Relaxed structures from a DFT study of Nb on Si's site at the Si core of the Frank partial of vacancy type in SiC (P63mc)

They can include metastable forms and reference structures, such as a clean host or a free molecule. Learned potentials proposed many of the starting structures, and made any amorphous part.

The defect in the perfect supercell (C384NbSi383, net moment 1 μB), relaxed in r2SCAN:
768
Lattice="15.992 -20.1532 0 15.992 20.1532 0 0 0 12.3107" pbc="T T T"
C 17.769 -15.732 -0.001
C 10.661 -13.227 0
C 15.992 -13.223 -0.001
C 21.324 -13.224 -0.001
Si 14.215 -12.594 0
Si 19.546 -12.594 -0.001
C 8.885 -10.702 0
C 14.215 -10.7 0
C 19.545 -10.7 0
Si 10.662 -10.077 0
Si 15.992 -10.076 0
Si 21.322 -10.077 0
C 10.663 -8.189 0
C 15.992 -8.188 0
C 21.321 -8.189 0
Si 7.112 -7.56 -0.001
Si 12.44 -7.558 0
Si 17.769 -7.557 0
Si 23.098 -7.558 0
C 7.116 -5.666 -0.001
C 12.441 -5.663 0
C 17.769 -5.663 0
C 23.097 -5.664 0
Si 10.666 -5.04 0
Si 15.993 -5.039 0
Si 21.321 -5.04 0
Si 26.648 -5.041 -0.001
C 10.668 -3.151 -0.001
C 15.993 -3.151 0
C 21.32 -3.151 0
C 26.644 -3.151 -0.001
Si 14.217 -2.52 0
Si 19.544 -2.52 0
Si 24.87 -2.52 0
C 8.89 -0.625 -0.001
C 14.217 -0.625 0
C 19.545 -0.625 0
C 24.874 -0.625 0
Si 10.666 -0.001 0
Si 15.993 -0.002 0
Si 21.321 -0.001 0
Si 26.651 -0.001 -0.001
C 5.337 1.892 0
C 10.664 1.887 0
C 15.993 1.887 0
C 21.322 1.887 0
C 26.652 1.888 0
Si 7.113 2.521 -0.001
Si 12.441 2.518 0
Si 17.77 2.518 0
Si 23.099 2.519 0
Si 28.429 2.52 -0.001
C 7.11 4.415 -0.001
C 12.439 4.412 0
C 17.77 4.412 0
C 23.099 4.413 0
C 28.43 4.415 -0.001
Si 10.662 5.036 0
Si 15.993 5.035 0
Si 21.323 5.036 0
Si 26.653 5.038 0
C 10.661 6.924 0
C 15.992 6.924 0
C 21.323 6.925 0
Si 8.884 7.556 0
Si 14.215 7.554 0
Si 19.546 7.555 0
Si 24.877 7.557 0
C 14.214 9.448 0
C 19.547 9.45 0
C 8.883 9.451 0
Si 10.66 10.073 0
Si 15.992 10.071 0
Si 21.325 10.072 -0.001
C 10.658 11.962 0
Si 12.435 12.591 -0.001
Si 17.769 12.59 -0.001
C 12.433 14.487 -0.001
C 17.768 14.489 0.001
Si 15.101 -17.624 1.539
C 15.102 -15.732 1.539
Si 13.326 -15.112 1.539
Si 18.66 -15.111 1.539
C 13.326 -13.224 1.539
C 18.658 -13.223 1.539
Si 11.549 -12.595 1.539
Si 16.88 -12.593 1.539
C 11.55 -10.701 1.539
C 16.88 -10.699 1.539
C 22.21 -10.701 1.539
Si 7.997 -10.079 1.539
Si 13.327 -10.077 1.539
Si 18.657 -10.076 1.539
C 7.999 -8.191 1.539
C 13.328 -8.188 1.539
C 18.657 -8.188 1.539
C 23.986 -8.19 1.539
Si 9.776 -7.559 1.539
Si 15.104 -7.557 1.539
Si 20.433 -7.558 1.539
Si 25.762 -7.559 1.539
C 9.778 -5.664 1.539
C 15.105 -5.663 1.539
C 20.433 -5.663 1.539
C 25.761 -5.665 1.539
Si 8.003 -5.041 1.539
Si 13.329 -5.04 1.539
Si 18.657 -5.039 1.539
Si 23.985 -5.04 1.539
C 2.83 -3.189 1.541
C 8.009 -3.152 1.539
C 13.33 -3.151 1.539
C 18.657 -3.151 1.539
C 23.983 -3.151 1.539
C 29.308 -3.15 1.539
Si 6.237 -2.519 1.539
Si 11.555 -2.52 1.539
Si 16.881 -2.52 1.539
Si 22.207 -2.52 1.539
Si 27.532 -2.52 1.539
C 6.227 -0.624 1.539
C 11.553 -0.625 1.539
C 16.881 -0.625 1.539
C 22.209 -0.625 1.539
C 27.54 -0.625 1.538
C 0.907 -0.448 1.536
Si 2.698 0.042 1.537
Si 8.003 0 1.539
Si 13.329 -0.002 1.539
Si 18.657 -0.001 1.539
Si 23.986 -0.001 1.539
Si 29.319 -0.001 1.538
C 2.683 1.92 1.539
C 8 1.889 1.539
C 13.329 1.887 1.539
C 18.658 1.887 1.539
C 23.987 1.888 1.539
C 29.318 1.889 1.539
Si 4.455 2.535 1.539
Si 9.776 2.519 1.539
Si 15.105 2.518 1.539
Si 20.434 2.518 1.539
Si 25.764 2.519 1.539
C 4.449 4.425 1.539
C 9.775 4.413 1.539
C 15.104 4.412 1.539
C 20.434 4.413 1.539
C 25.765 4.414 1.539
Si 7.998 5.038 1.539
Si 13.327 5.035 1.539
Si 18.658 5.036 1.539
Si 23.988 5.037 1.539
C 7.996 6.926 1.539
C 13.326 6.924 1.539
C 18.658 6.924 1.539
C 23.988 6.925 1.539
Si 6.22 7.558 1.539
Si 11.549 7.555 1.539
Si 16.881 7.554 1.539
Si 22.212 7.556 1.539
C 11.548 9.449 1.539
C 16.881 9.449 1.539
C 22.212 9.45 1.539
Si 7.995 10.075 1.539
Si 13.325 10.071 1.539
Si 18.658 10.072 1.539
C 13.323 11.959 1.539
C 18.66 11.961 1.539
Si 15.099 12.586 1.539
Si 20.443 12.585 1.539
C 15.099 14.48 1.539
C 20.454 14.474 1.539
Si 13.322 15.112 1.539
Si 18.681 15.094 1.539
Nb 16.874 17.649 1.54
Si 15.994 -20.121 3.093
C 15.984 -18.237 3.09
Si 17.77 -17.624 3.079
C 17.769 -15.732 3.079
Si 15.991 -15.111 3.079
C 10.661 -13.227 3.078
C 15.992 -13.223 3.078
C 21.324 -13.224 3.079
Si 14.215 -12.594 3.078
Si 19.546 -12.594 3.078
C 8.885 -10.702 3.078
C 14.215 -10.7 3.078
C 19.545 -10.7 3.078
Si 10.662 -10.077 3.078
Si 15.992 -10.076 3.078
Si 21.322 -10.077 3.078
C 10.663 -8.189 3.078
C 15.992 -8.188 3.078
C 21.321 -8.189 3.078
Si 7.112 -7.56 3.079
Si 12.44 -7.558 3.078
Si 17.769 -7.557 3.078
Si 23.098 -7.558 3.078
C 7.117 -5.666 3.079
C 12.441 -5.663 3.078
C 17.769 -5.663 3.078
C 23.097 -5.664 3.077
Si 5.343 -5.041 3.08
Si 10.666 -5.04 3.078
Si 15.993 -5.039 3.078
Si 21.321 -5.04 3.077
Si 26.648 -5.041 3.078
C 5.37 -3.152 3.092
C 10.668 -3.151 3.078
C 15.993 -3.151 3.078
C 21.32 -3.151 3.077
C 26.644 -3.151 3.078
Si 3.602 -2.521 3.095
Si 8.894 -2.52 3.079
Si 14.217 -2.52 3.078
Si 19.544 -2.52 3.077
Si 24.87 -2.52 3.078
C 3.567 -0.621 3.079
C 8.89 -0.625 3.078
C 14.217 -0.625 3.078
C 19.545 -0.625 3.078
C 24.874 -0.625 3.078
C 30.21 -0.623 3.079
Si 5.343 0.002 3.08
Si 10.666 -0.001 3.078
Si 15.993 -0.002 3.078
Si 21.321 -0.001 3.077
Si 26.651 -0.001 3.078
C 5.337 1.892 3.078
C 10.664 1.887 3.078
C 15.993 1.887 3.078
C 21.322 1.887 3.077
C 26.652 1.888 3.078
Si 7.113 2.521 3.079
Si 12.441 2.518 3.078
Si 17.77 2.518 3.078
Si 23.099 2.519 3.077
Si 28.429 2.52 3.078
C 7.11 4.415 3.078
C 12.439 4.412 3.078
C 17.77 4.412 3.078
C 23.099 4.413 3.078
C 28.43 4.415 3.078
Si 5.334 5.042 3.079
Si 10.662 5.036 3.078
Si 15.993 5.035 3.078
Si 21.323 5.036 3.078
Si 26.653 5.038 3.078
C 10.661 6.924 3.078
C 15.992 6.924 3.078
C 21.323 6.925 3.078
Si 8.884 7.556 3.078
Si 14.215 7.554 3.078
Si 19.546 7.555 3.078
Si 24.877 7.557 3.078
C 14.214 9.448 3.078
C 19.547 9.45 3.078
C 8.883 9.451 3.078
Si 10.66 10.073 3.078
Si 15.992 10.071 3.078
Si 21.325 10.072 3.079
C 10.658 11.962 3.078
C 15.99 11.959 3.08
C 21.327 11.96 3.08
Si 12.435 12.591 3.078
Si 17.77 12.59 3.079
C 12.434 14.487 3.078
C 17.769 14.488 3.077
Si 15.974 15.074 3.103
Si 14.175 17.631 3.105
C 15.899 16.933 3.206
Si 15.098 -17.62 4.623
C 15.1 -15.729 4.621
Si 13.324 -15.111 4.618
Si 18.658 -15.112 4.617
C 13.325 -13.224 4.617
C 18.658 -13.224 4.617
Si 11.549 -12.595 4.617
Si 16.881 -12.593 4.617
C 11.55 -10.7 4.617
C 16.881 -10.699 4.617
C 22.21 -10.701 4.617
Si 7.997 -10.079 4.617
Si 13.327 -10.077 4.617
Si 18.657 -10.076 4.617
C 7.999 -8.19 4.618
C 13.328 -8.188 4.617
C 18.657 -8.188 4.616
C 23.986 -8.19 4.616
Si 9.776 -7.559 4.617
Si 15.104 -7.557 4.617
Si 20.433 -7.558 4.616
Si 25.762 -7.56 4.617
C 9.778 -5.664 4.618
C 15.105 -5.663 4.617
C 20.433 -5.663 4.616
C 25.76 -5.665 4.616
Si 8.003 -5.04 4.619
Si 13.329 -5.039 4.617
Si 18.657 -5.039 4.616
Si 23.984 -5.04 4.616
C 8.012 -3.151 4.622
C 13.331 -3.151 4.617
C 18.656 -3.151 4.616
C 23.982 -3.151 4.616
C 29.283 -3.156 4.635
C 2.666 -3.149 4.616
Si 6.241 -2.519 4.625
Si 11.555 -2.52 4.617
Si 16.881 -2.52 4.616
Si 22.207 -2.52 4.616
Si 27.52 -2.521 4.625
C 0.889 -0.627 4.617
C 6.228 -0.623 4.62
C 11.553 -0.625 4.617
C 16.881 -0.625 4.616
C 22.209 -0.625 4.616
C 27.537 -0.625 4.617
Si 2.67 -0.001 4.616
Si 8.003 0 4.618
Si 13.329 -0.002 4.617
Si 18.657 -0.001 4.616
Si 23.985 -0.001 4.616
Si 29.316 0.001 4.618
C 2.666 1.889 4.616
C 8 1.888 4.617
C 13.329 1.887 4.617
C 18.658 1.887 4.616
C 23.987 1.888 4.616
C 29.316 1.891 4.618
Si 4.444 2.52 4.616
Si 9.776 2.519 4.617
Si 15.105 2.518 4.616
Si 20.434 2.518 4.616
Si 25.763 2.519 4.616
C 4.443 4.415 4.616
C 9.775 4.413 4.617
C 15.104 4.412 4.616
C 20.434 4.413 4.616
C 25.764 4.414 4.616
Si 7.998 5.037 4.617
Si 13.327 5.035 4.617
Si 18.658 5.036 4.616
Si 23.988 5.037 4.616
C 7.996 6.926 4.617
C 13.326 6.923 4.616
C 18.658 6.924 4.617
C 23.988 6.925 4.617
Si 6.22 7.558 4.617
Si 11.549 7.554 4.617
Si 16.881 7.554 4.616
Si 22.212 7.556 4.617
C 11.547 9.447 4.617
C 16.881 9.448 4.617
C 22.212 9.45 4.617
Si 7.995 10.075 4.617
Si 13.323 10.068 4.617
Si 18.658 10.073 4.617
C 13.319 11.954 4.617
C 18.658 11.962 4.617
Si 15.095 12.576 4.625
Si 20.436 12.594 4.617
C 15.086 14.459 4.635
C 20.436 14.49 4.616
Si 13.315 15.106 4.623
Si 18.658 15.114 4.616
Si 16.87 17.627 4.644
C 15.99 -18.263 6.156
Si 17.768 -17.633 6.155
C 17.768 -15.738 6.155
Si 15.992 -15.111 6.157
C 10.661 -13.227 6.155
C 15.993 -13.223 6.156
C 21.323 -13.227 6.155
Si 14.215 -12.594 6.155
Si 19.546 -12.595 6.156
C 8.885 -10.702 6.156
C 14.215 -10.7 6.155
C 19.545 -10.7 6.155
Si 10.662 -10.077 6.156
Si 15.992 -10.076 6.155
Si 21.322 -10.077 6.155
C 10.663 -8.189 6.156
C 15.992 -8.188 6.155
C 21.321 -8.189 6.155
Si 7.109 -7.558 6.155
Si 12.44 -7.558 6.156
Si 17.769 -7.557 6.155
Si 23.097 -7.559 6.155
C 7.11 -5.663 6.156
C 12.442 -5.663 6.156
C 17.769 -5.663 6.155
C 23.096 -5.664 6.155
Si 5.333 -5.039 6.156
Si 10.666 -5.04 6.156
Si 15.993 -5.039 6.155
Si 21.32 -5.039 6.155
Si 26.644 -5.042 6.157
C 10.67 -3.151 6.157
C 15.994 -3.151 6.155
C 21.318 -3.151 6.155
C 26.636 -3.153 6.16
C 5.336 -3.15 6.156
Si 3.558 -2.519 6.157
Si 8.895 -2.52 6.158
Si 14.218 -2.52 6.155
Si 19.543 -2.52 6.155
Si 24.865 -2.52 6.158
C 3.557 -0.625 6.156
C 8.891 -0.625 6.157
C 14.217 -0.625 6.155
C 19.545 -0.625 6.155
C 24.872 -0.625 6.156
C 30.205 -0.626 6.155
Si -0.002 0 6.156
Si 5.335 0 6.156
Si 10.666 -0.001 6.156
Si 15.993 -0.002 6.155
Si 21.321 -0.001 6.155
Si 26.649 -0.001 6.156
C 5.332 1.888 6.155
C 10.664 1.887 6.156
C 15.993 1.887 6.155
C 21.322 1.887 6.155
C 26.65 1.888 6.156
Si 7.11 2.519 6.155
Si 12.441 2.518 6.155
Si 17.77 2.518 6.155
Si 23.098 2.519 6.155
Si 28.427 2.52 6.156
C 7.108 4.413 6.155
C 12.439 4.412 6.155
C 17.77 4.412 6.155
C 23.099 4.413 6.155
C 28.428 4.415 6.156
Si 5.331 5.038 6.155
Si 10.662 5.036 6.156
Si 15.993 5.035 6.155
Si 21.323 5.036 6.155
Si 26.652 5.038 6.155
C 10.661 6.924 6.156
C 15.992 6.923 6.155
C 21.323 6.925 6.155
Si 8.884 7.556 6.155
Si 14.215 7.553 6.155
Si 19.546 7.555 6.155
Si 24.876 7.557 6.155
C 8.883 9.45 6.155
C 14.214 9.447 6.155
C 19.547 9.45 6.155
Si 10.659 10.072 6.155
Si 15.993 10.068 6.157
Si 21.323 10.075 6.155
C 10.657 11.96 6.156
C 15.992 11.953 6.159
C 21.324 11.964 6.156
Si 12.433 12.589 6.156
Si 17.768 12.591 6.155
C 12.428 14.483 6.159
C 17.766 14.488 6.155
Si 15.986 15.105 6.16
C 15.985 16.996 6.173
Si 14.205 17.63 6.159
Si 15.102 -17.632 7.694
C 15.103 -15.737 7.694
Si 13.326 -15.114 7.694
Si 18.657 -15.115 7.694
C 13.327 -13.226 7.694
C 18.658 -13.226 7.694
Si 11.55 -12.595 7.694
Si 16.881 -12.593 7.694
C 11.55 -10.701 7.694
C 16.881 -10.699 7.694
C 22.21 -10.702 7.694
Si 7.997 -10.078 7.694
Si 13.327 -10.077 7.694
Si 18.657 -10.076 7.694
C 7.997 -8.189 7.694
C 13.328 -8.189 7.694
C 18.657 -8.188 7.694
C 23.984 -8.191 7.694
Si 9.775 -7.558 7.694
Si 15.104 -7.557 7.694
Si 20.433 -7.558 7.694
Si 25.76 -7.561 7.694
C 9.776 -5.663 7.694
C 15.106 -5.663 7.694
C 20.433 -5.663 7.694
C 25.756 -5.666 7.694
Si 7.999 -5.039 7.694
Si 13.33 -5.039 7.694
Si 18.657 -5.039 7.694
Si 23.981 -5.04 7.694
C 2.666 -3.151 7.695
C 8.002 -3.15 7.694
C 13.332 -3.151 7.694
C 18.657 -3.151 7.694
C 23.976 -3.152 7.694
C 29.307 -3.155 7.694
Si 6.224 -2.519 7.694
Si 11.557 -2.52 7.694
Si 16.881 -2.52 7.694
Si 22.204 -2.52 7.694
Si 27.531 -2.522 7.694
C 0.889 -0.626 7.693
C 6.224 -0.624 7.694
C 11.555 -0.625 7.694
C 16.881 -0.625 7.694
C 22.208 -0.625 7.694
C 27.538 -0.626 7.694
Si 2.667 -0.001 7.694
Si 8.001 -0.001 7.694
Si 13.33 -0.001 7.694
Si 18.657 -0.001 7.694
Si 23.984 -0.001 7.694
Si 29.315 -0.001 7.694
C 2.666 1.888 7.694
C 7.998 1.888 7.694
C 13.329 1.887 7.694
C 18.658 1.887 7.694
C 23.986 1.888 7.694
C 29.317 1.888 7.694
Si 4.443 2.519 7.694
Si 9.775 2.518 7.694
Si 15.105 2.518 7.694
Si 20.434 2.518 7.694
Si 25.762 2.519 7.694
C 4.442 4.414 7.694
C 9.774 4.412 7.694
C 15.104 4.412 7.694
C 20.435 4.412 7.694
C 25.763 4.414 7.694
Si 7.997 5.037 7.694
Si 13.328 5.035 7.694
Si 18.658 5.035 7.694
Si 23.987 5.037 7.694
C 7.996 6.925 7.694
C 13.326 6.923 7.694
C 18.658 6.923 7.694
C 23.988 6.926 7.694
Si 6.219 7.557 7.694
Si 11.55 7.554 7.694
Si 16.881 7.552 7.694
Si 22.211 7.556 7.694
C 11.548 9.449 7.694
C 16.882 9.445 7.694
C 22.212 9.451 7.694
Si 7.994 10.074 7.694
Si 13.325 10.07 7.694
Si 18.658 10.073 7.694
C 13.323 11.958 7.694
C 18.657 11.962 7.694
Si 15.101 12.587 7.694
Si 20.435 12.595 7.694
C 15.097 14.481 7.694
C 20.435 14.49 7.694
Si 13.319 15.108 7.694
Si 18.656 15.112 7.694
Si 16.878 17.631 7.694
C 15.99 -18.263 9.232
Si 17.768 -17.633 9.233
C 17.768 -15.738 9.233
Si 15.992 -15.111 9.231
C 10.661 -13.227 9.233
C 15.993 -13.223 9.232
C 21.323 -13.227 9.233
Si 14.215 -12.594 9.233
Si 19.546 -12.595 9.232
C 8.885 -10.702 9.233
C 14.215 -10.7 9.233
C 19.545 -10.7 9.233
Si 10.662 -10.077 9.233
Si 15.992 -10.076 9.233
Si 21.322 -10.077 9.233
C 10.663 -8.189 9.232
C 15.992 -8.188 9.233
C 21.321 -8.189 9.233
Si 7.109 -7.558 9.233
Si 12.44 -7.558 9.233
Si 17.769 -7.557 9.233
Si 23.097 -7.559 9.233
C 7.11 -5.663 9.233
C 12.442 -5.663 9.233
C 17.769 -5.663 9.233
C 23.096 -5.664 9.233
Si 5.333 -5.039 9.233
Si 10.666 -5.04 9.232
Si 15.993 -5.039 9.233
Si 21.32 -5.039 9.233
Si 26.644 -5.042 9.231
C 5.336 -3.15 9.233
C 10.669 -3.151 9.231
C 15.994 -3.151 9.233
C 21.318 -3.151 9.233
C 26.636 -3.153 9.227
Si 3.558 -2.519 9.232
Si 8.895 -2.52 9.23
Si 14.218 -2.52 9.233
Si 19.543 -2.52 9.233
Si 24.865 -2.52 9.23
C 3.557 -0.625 9.232
C 8.891 -0.625 9.232
C 14.217 -0.625 9.233
C 19.545 -0.625 9.233
C 24.872 -0.625 9.232
C 30.205 -0.626 9.232
Si -0.002 0 9.23
Si 5.335 0 9.232
Si 10.666 -0.001 9.232
Si 15.993 -0.002 9.233
Si 21.321 -0.001 9.233
Si 26.649 -0.001 9.232
C 5.332 1.888 9.233
C 10.664 1.887 9.233
C 15.993 1.887 9.233
C 21.322 1.887 9.233
C 26.65 1.888 9.232
Si 7.11 2.519 9.233
Si 12.441 2.518 9.233
Si 17.77 2.518 9.233
Si 23.098 2.519 9.233
Si 28.427 2.52 9.232
C 7.108 4.413 9.233
C 12.439 4.412 9.233
C 17.77 4.412 9.233
C 23.099 4.413 9.233
C 28.428 4.415 9.232
Si 5.331 5.038 9.233
Si 10.662 5.036 9.233
Si 15.993 5.035 9.233
Si 21.323 5.036 9.233
Si 26.652 5.038 9.232
C 10.661 6.924 9.233
C 15.992 6.923 9.233
C 21.323 6.925 9.233
Si 8.884 7.556 9.233
Si 14.215 7.553 9.233
Si 19.546 7.555 9.233
Si 24.876 7.557 9.233
C 14.214 9.447 9.233
C 8.883 9.45 9.233
C 19.547 9.45 9.233
Si 10.659 10.072 9.233
Si 15.993 10.068 9.232
Si 21.323 10.075 9.233
C 10.657 11.961 9.232
C 15.992 11.954 9.23
C 21.324 11.964 9.233
Si 12.433 12.589 9.232
Si 17.768 12.592 9.233
C 12.427 14.484 9.23
C 17.766 14.488 9.234
Si 15.986 15.105 9.229
C 15.984 16.996 9.216
Si 14.204 17.63 9.229
Si 16.87 17.627 10.745
Si 15.098 -17.62 10.764
C 15.1 -15.729 10.767
Si 13.324 -15.111 10.77
Si 18.658 -15.112 10.771
C 13.325 -13.224 10.771
C 18.658 -13.224 10.771
Si 11.549 -12.595 10.772
Si 16.881 -12.593 10.771
C 11.55 -10.7 10.772
C 16.88 -10.699 10.772
C 22.21 -10.701 10.771
Si 7.997 -10.079 10.771
Si 13.327 -10.077 10.772
Si 18.657 -10.076 10.772
C 7.999 -8.19 10.771
C 13.328 -8.188 10.772
C 18.657 -8.188 10.772
C 23.986 -8.19 10.772
Si 9.776 -7.559 10.771
Si 15.104 -7.557 10.772
Si 20.433 -7.558 10.772
Si 25.762 -7.56 10.772
C 9.778 -5.664 10.771
C 15.105 -5.663 10.772
C 20.433 -5.663 10.772
C 25.76 -5.665 10.772
Si 8.003 -5.04 10.77
Si 13.329 -5.039 10.772
Si 18.657 -5.039 10.772
Si 23.984 -5.04 10.772
C 8.012 -3.151 10.766
C 13.331 -3.151 10.772
C 18.656 -3.151 10.772
C 23.982 -3.151 10.772
C 29.282 -3.156 10.752
C 2.666 -3.149 10.774
Si 6.24 -2.519 10.764
Si 11.555 -2.52 10.771
Si 16.881 -2.52 10.772
Si 22.207 -2.52 10.772
Si 27.52 -2.521 10.763
C 0.889 -0.627 10.768
C 6.228 -0.624 10.769
C 11.553 -0.625 10.771
C 16.881 -0.625 10.772
C 22.209 -0.625 10.772
C 27.537 -0.625 10.77
Si 2.67 -0.001 10.772
Si 8.003 0 10.77
Si 13.329 -0.002 10.772
Si 18.657 -0.001 10.772
Si 23.985 -0.001 10.772
Si 29.315 0.002 10.769
C 2.666 1.889 10.772
C 8 1.888 10.771
C 13.329 1.887 10.772
C 18.658 1.887 10.772
C 23.987 1.888 10.772
C 29.316 1.891 10.769
Si 4.444 2.52 10.772
Si 9.776 2.519 10.771
Si 15.105 2.518 10.772
Si 20.434 2.518 10.772
Si 25.763 2.519 10.772
C 4.443 4.415 10.772
C 9.775 4.413 10.771
C 15.104 4.412 10.772
C 20.434 4.413 10.772
C 25.764 4.414 10.772
Si 7.998 5.037 10.771
Si 13.327 5.035 10.772
Si 18.658 5.036 10.772
Si 23.988 5.037 10.772
C 7.996 6.926 10.771
C 13.326 6.923 10.772
C 18.658 6.924 10.772
C 23.988 6.925 10.772
Si 6.22 7.558 10.771
Si 11.549 7.554 10.772
Si 16.881 7.554 10.772
Si 22.212 7.556 10.771
C 11.547 9.447 10.772
C 16.881 9.448 10.772
C 22.212 9.45 10.771
Si 7.995 10.075 10.771
Si 13.323 10.068 10.771
Si 18.658 10.073 10.772
C 13.319 11.954 10.771
C 18.658 11.962 10.771
Si 15.096 12.577 10.764
Si 20.436 12.594 10.772
C 15.086 14.46 10.754
C 20.436 14.49 10.773
Si 13.315 15.106 10.765
Si 18.658 15.114 10.773
C 15.897 16.937 12.184
Si 15.994 -20.12 12.292
C 15.984 -18.236 12.298
Si 17.77 -17.624 12.309
Si 15.991 -15.111 12.309
Si 5.342 -5.041 12.309
C 5.369 -3.152 12.297
Si 3.6 -2.522 12.295
Si 8.893 -2.52 12.309
C 3.568 -0.621 12.309
C 30.21 -0.622 12.307
Si 5.343 0.002 12.308
Si 5.334 5.042 12.309
C 15.99 11.959 12.309
C 21.327 11.96 12.309
Si 15.975 15.076 12.286
Si 14.173 17.632 12.282
